Simulation summary

Task: estimate the r²SCAN+rVV10 result for Ga2GeO5 (Pnnm).
Answer: magnetization M 0.00 μB per atom